Calculated properties

With PBEsol, we obtain for the (11-20) surface of CdAg (P-6m2) (7.5 Å film) a work function of 4.18 eV.

Calculations on BiSbTe3 (C2/m) with PBE+D3 (remark: doubtful: the gap is so narrow that the bands may be crossed or inverted) yield a calculated band gap of 0.14 eV.

Calculations on the (1 0 0) LiLaTiO4 surface (P4/nmm) (9.4-Å-thick slab) with PBEsol+U yield an electron affinity of 2.15 eV.

With SevenNet-l3i5 (machine-learned potential), we obtain for the (1 0 1) BaFe2P2 surface (I4/mmm) (10.8-Å-thick slab) a surface energy of 1.03 J/m2.